{"compound": "amorphous InGaZnO4 of low density (5.24 g/cm³)", "system": "In atom (bonded to 4 O at 1.97 to 2.21 Å), defect-free, quenched sample 7", "method": "LAK on r2SCAN geometries", "remark": "such values missed their lab check, which had only other elements; a learned potential made the glass; the sign means little, as η is near 1", "quadrupole coupling C_Q of ¹¹⁵In [MHz]": -346}